DFT results

Within HSE06//r2SCAN+rVV10, the removal of one surface atom as CF2(g) on F-adsorbed diamond(100) (θ = 7.9 F/nm², clean starting surface: 2×1, symmetric dimers) (1.01 nm² cell) (remark: not checked against measurements; an upper bound; r2SCAN+rVV10's magnetism here may be an artefact) is found to have a ΔE$_{removal}$ at the most favorable site found, with any ligands drawn from the surface of 8.35 eV.
the F⁻-promoted hydrolytic rupture of the silicon–silicon bond in a Si(OH)$_3$-SiH$_3$ cluster representing silicon in aqueous medium (3 further explicit waters, etchant at 1 mol/L, an alternative to the lowest path found, associative path) was studied in LC-ωPBE-D3(BJ)/SMD//B3LYP-D4 (remark: this method missed its lab check), where its ΔG‡ at 25 °C (maximum rise in G from the reactants or any prior minimum) equals 90.7 kJ mol⁻¹.
Within transition-state theory on r2SCAN+rVV10 with PBEsol's prefactor, the Cu adatom on pseudomorphic 2 ML Rh/Ru(0001) (remark: not checked against measurements; the slab's magnetism may be an artefact; the added element's arrangement is assumed; only a scale, as the barrier is under 3 kT) is found to have a surface-diffusion hop rate per path, lowest-barrier direction, 250 °C of 1.5e+11 s⁻¹ and a surface-diffusion hop rate per path, lowest-barrier direction, 400 °C of 2.7e+11 s⁻¹.
TaCp adsorbed on Si-terminated TaSi2(10-12) was studied in optB88-vdW//rev-vdW-DF2 (remark: the same calculation in rev-vdW-DF2 missed its lab check), where its E$_{form}$ (ref. Ta(s), CH$_4$(g), H$_2$(g)) equals 3.64 eV.
interstitially incorporated Mg in amorphous AlN (charge 0, mean over cells' lowest sites) was studied in DFT-r2SCAN (remark: this method missed its lab check; a learned potential made the glass), where its nearest-neighbor distance of Mg equals 2.03 Å.
gaseous MoCl3I (name: trichloroiodomolybdenum) was studied in B2GP-PLYP-D3(BJ)//ωB97X-D3(BJ) (remark: the singlet is spin-contaminated, so the true gap is probably about twice this), where its ΔE$_{elec}$(singlet − triplet) equals 0.34 eV.
Ge1 Lu1 Pt1 (Pnma) (r2SCAN structure, axes b < a < c) was studied in DFT-PBEsol, where its ballistic conductance per unit area across the (111) plane equals 0.483 ×10¹⁵ S/m².
The band of the Ge-H stretch of GeH bonded to Ge and two Si (one mode per cell) at the reacting site after the step SiH4(g) → SiH3* + H* (at two bonded surface atoms (bare Ge and bare Ge)) on otherwise H-passivated (110) surface of Si (1.3 nm² cell) was studied in rev-vdW-DF2 (remark: not checked against measurements; the product may have lower forms), where its integrated IR absorption intensity per cell, polarised along the surface normal equals 12 km/mol.
Within harmonic transition-state theory on rev-vdW-DF2, the reaction CH2C(N)CH2O* → CH2C(CH2)N* + O* on Cu(111) (remark: this method missed its lab check on barriers) is found to have a log₁₀ of the forward rate constant k$_f$ (s⁻¹) at 200 °C of 1.7, a log₁₀ of the forward rate constant k$_f$ (s⁻¹) at 300 °C of 3.7, a log₁₀ of the forward rate constant k$_f$ (s⁻¹) at 400 °C of 5.2 and a log10 of the reverse rate constant in s⁻¹ at 300 °C, per site at unit coverages of 7.6.
Within binary-encounter-Bethe (BEB) theory on Hartree-Fock orbitals with an ωB97M-V threshold, gaseous WO2Br2 (name: dibromodioxotungsten) (remark: not checked against measurements; Hartree-Fock's electronic state may differ from DFT's) is found to have a total ionization cross section at an incident electron energy of 12 eV of 0.0612 Å², a total ionization cross section at an incident electron energy of 15 eV of 1.10 Å², a total ionization cross section at an incident electron energy of 20 eV of 4.08 Å², a total ionization cross section at an incident electron energy of 30 eV of 8.28 Å², a total ionization cross section at an incident electron energy of 50 eV of 11.8 Å² and a total ionization cross section at an incident electron energy of 70 eV of 12.7 Å².
Cd1 Pt2 Sr2 (Immm) (r2SCAN structure, axes a < b < c) was studied in r2SCAN + Boltzmann transport with a constant mean free path (remark: this method missed its lab check), where its 1/(e·abs(mean R$_H$)) at 295 K equals 6.96 ×10²² cm⁻³ and its 295 K Hall mobility per nm of MFP equals 0.554 cm²/(V s).
Within HISS + transition-state theory with r2SCAN prefactors, O vacancy in low-density a-InGaZnO$_4$ (density 5.53 g/cm³) (168-atom sample no. 7) (remark: a learned potential made the glass; not checked against measurements; the highest saddle's energy is only estimated) is found to have a log10 of the effective defect diffusivity in cm²/s at 100 °C, Fermi level at the conduction band minimum, including trapping at charge 0 of -30.8, a log10 of the effective defect diffusivity in cm²/s at 200 °C, Fermi level at the conduction band minimum, including trapping at charge 0 of -24.4, a log10 of the effective defect diffusivity in cm²/s at 300 °C, Fermi level at the conduction band minimum, including trapping at charge 0 of -20.3 and a log10 of the effective defect diffusivity in cm²/s at 400 °C, Fermi level at the conduction band minimum, including trapping at charge 0 of -17.3.
Within ωB97M-V//ωB97X-D3(BJ), the gas-phase dissociation Al(NMe2)⁺ → Al + NMe2⁺ (remark: not checked against measurements; a ground state's spin is unsure; the ion is taken intact, though it has a lower isomer) is found to have a dissociation energy at 0 K of 4.92 eV.
Within r2SCAN+rVV10, non-polar orthorhombic (Pbcn) HfO2 with Ce on 12.5% of the cation sites, with the dopants filling adjacent cation planes in turn, normal to the polar phase's c axis (stress-free, Hf28Ce4O64 cell) is found to have a shortest lattice parameter of the pseudocubic cell of 5.000 Å, an intermediate edge length of the pseudocubic cell of 5.222 Å and a long-axis lattice parameter of the pseudocubic cell of 5.665 Å.
the reaction CHCHCHCCH* → CHCCHCHC* + H* on Si-terminated NbSi2(10-12) was studied in optB88-vdW//rev-vdW-DF2 (remark: the same calculation in rev-vdW-DF2 missed its lab check), where its activation energy (E$_a$) relative to the adsorbed reactant state equals 0.98 eV.
Within harmonic transition-state theory on RPBE//rev-vdW-DF2, the reaction TiI$_2$* + H* → TiI* + HI* on Al-terminated Al$_3$Ti(110) (remark: only an estimate, as no saddle converged) is found to have a log10 of the forward rate constant in site⁻¹ s⁻¹ at 200 °C and unit coverages of -4.9, a log10 of the forward rate constant in site⁻¹ s⁻¹ at 300 °C and unit coverages of -1.7, a log10 of the forward rate constant in site⁻¹ s⁻¹ at 400 °C and unit coverages of 0.5 and a log10 of the reverse rate constant in s⁻¹ at 300 °C, per site at unit coverages of 11.4.
Within r2SCAN on r2SCAN+rVV10 geometries, an N atom (in C2H6N; bonded to 2 C, and to 2 Ir of the surface) of the adsorbed product of the step Hf(NMe2)4 → Hf(NMe2)3* + NMe2* on clean Ir(111) (coverage 0.98 per nm²) (remark: the product may have lower forms) is found to have a Bader charge on N in the ground state of -1.02 e, a QTAIM charge of N in the presence of the core hole, including the hole's charge of -1.09 e and a gain in QTAIM electron population of the adsorbate due to the core hole (exaggerates the charge transfer) of 0.77.
Within r2SCAN+rVV10 with PBEsol's Born charges and ε∞, the 8-formula-unit SrTiO$_3$ perovskite supercell with 6 Y substituted for Sr and 6 Al for Ti (one quasi-random cell, stress-free, space group Pm, pseudocubic axes a ≤ b ≤ c, single domain at 0 K and fixed strain) (remark: this method missed its lab check; omits the quantum motion that keeps real SrTiO3 non-polar) is found to have an average static permittivity ⟨ε$_s$⟩ of 23.3, an ε$_a$(0) of 26.0, a static dielectric tensor component ε$_{bb}$ of 21.2 and a static relative permittivity along the c axis of 22.8.
Within optB88-vdW//rev-vdW-DF2, the reaction Ir(EtCp)(cod)* → Ir(EtCp)* + cod* on Si-terminated IrSi(011) (axes b < a < c) (cod: 1,5-cyclooctadiene) (remark: this method puts whole depositions too far uphill) is found to have a reaction energy E$_{rxn}$, non-interacting separate adsorbates of -1.71 eV.
Within PBE0-D3(BJ)//ωB97X-D3(BJ), gas-phase PtCl2(CO)2 fragmenting into PtCl(CO)2 and atomic chlorine (remark: not checked against measurements) is found to have a dissociation energy at 0 K of 3.33 eV.
(20$\bar{2}$3)[1$\bar{2}$10] STGB in hcp Os was studied in DFT-PBEsol (remark: the same calculation in r2SCAN missed its lab check), where its grain boundary energy equals 2.369 J m-2.
Within r2SCAN+rVV10, B4-type AlN with 16.7% of its cation sites occupied by In, columnar dopant ordering along the c axis (stress-free, Al40In8N48 cell) is found to have a mean BEC of Al perpendicular to c of 2.56 e, a mean BEC of Al along c of 2.65 e, a mean BEC of In perpendicular to c of 2.64 e, a mean BEC of In along c of 3.10 e, a mean BEC of N perpendicular to c of -2.58 e and a mean BEC of N along c of -2.72 e.
Within HISS, threefold-coordinated Si atom bonded to two Si and one O, close to the interface of Hf$_{0.5}$Zr$_{0.5}$O$_2$/SiO$_2$ on Si(001) (0.6 Å into the Si from interface 1, the upper (001) face of Si against SiO2, Fermi level at the VBM of Si, against H2 molecules) (remark: one site in one model; not checked against measurements) is found to have an E$_f$ from the H-passivated site, q = +1 of 0.83 eV, an E$_f$ from the H-passivated site, q = 0 of 1.34 eV and an E$_f$ from the H-passivated site, q = -1 of 3.02 eV.
Within r2SCAN-D4//ωB97X-D3(BJ), gaseous PtMe⁺ (singlet, cation of: methylplatinum) (remark: lacks the spin-orbit correction) is found to have a singlet–triplet splitting ΔE$_{ST}$ (triplet minus singlet, no ZPE) of 0.06 eV.
Within DFT (LDA), wurtzite-type AlN with lutetium substituted on 4.17% of the cation sites (stress-free, one quasi-random Al46Lu2N48 cell) is found to have a c-axis longitudinal acoustic velocity with piezoelectric stiffening of 10.02 km/s.
Within r2SCAN-D4//rev-vdW-DF2, gaseous MoCl5 in the saturated vapor over solid Mo2Cl10 (molecular crystal, space group C2/m, 3 formula units per primitive cell) (remark: the same calculation in rev-vdW-DF2 missed its lab check on differences between like compounds; melting and decomposition are ignored; the crystal's vibrations may need more k-points; the crystal's electronic state is unsure) is found to have a mole fraction x at the 1 Torr vapor-pressure temperature of 1.
A complex of a N vacancy and Al replacing Si in beta-Si$_3$N$_4$ (P6$_3$/m) (charge +1, spin 1/2, on the N site with 3 Si at a mean 1.73 Å, about Cs symmetry, nucleus: Si with 3 N at 1.69 Å, with the most spin, mean of 2 alike) was studied in DFT-HSE06 (remark: this charge is never the stable one; the isotropic part lacks core polarization), where its ²⁹Si Fermi contact term equals -145 MHz and its anisotropic ²⁹Si hyperfine constant b (A∥ = a + 2b) equals -19.5 MHz.
Within r2SCAN+rVV10, a slab model of the tetragonal ZrO$_2$ (001) surface (P42/nmc, free-standing, 8 cation layers) (indexed on a 3.6 × 3.6 × 5.2 Å cell, with 2 H2O taken up on each face per 26 Å² cell) (remark: not checked against measurements; it may have no barrier to the lower form; only metastable) is found to have a mean bond length in cation plane 1 from each surface, averaged over both sides of 2.193 Å, a mean bond length in cation plane 2 from each surface, averaged over both sides of 2.162 Å, a mean bond length in cation plane 3 from each surface, averaged over both sides of 2.172 Å and a mean bond length in cation plane 4 from each surface, averaged over both sides of 2.167 Å.
gaseous HfCl3 (name: hafnium trichloride) was studied in ωB97X-D3(BJ), where its ω_1 (harmonic, 6 modes in ascending order) equals 51 cm-1, its ω_2 (harmonic, 6 modes in ascending order) equals 86 cm-1, its ω_3 (harmonic, 6 modes in ascending order) equals 87 cm-1, its ω_4 (harmonic, 6 modes in ascending order) equals 375 cm-1, its ω_5 (harmonic, 6 modes in ascending order) equals 396 cm-1 and its ω_6 (harmonic, 6 modes in ascending order) equals 396 cm-1.
the gas-phase reaction ZnMe(CF3) → Zn(CF3) + Me was studied in PBE0-D3(BJ) (remark: the same calculation in ωB97M-V missed its lab check), where its bond strength as the dissociation enthalpy at T = 298 K equals 298.7 kJ mol⁻¹ and its reaction entropy at 298 K and 1 bar equals 149 J/(mol K).
the electron-impact fragmentation of ScCl$_3$(CO) gas into the anion ScCl$_3$⁻ and the cation CO⁺ was studied in B2GP-PLYP-D3(BJ)//ωB97X-D3(BJ) (remark: not checked against measurements), where its reaction threshold energy from thermochemistry at 0 K equals 12.97 eV.
Within r2SCAN + T-matrix and Boltzmann transport, Sn replacing Zn in Se1 Zn1 (charge +2, no free-carrier scattering, 1e20 defects/cm³) (remark: this method missed its lab check on dopants that give free carriers; the change in the bonds probably reaches beyond the atoms calculated) is found to have a lattice thermal conductivity at room temperature with defect scattering from the mass difference only of 16.1 W/(m K).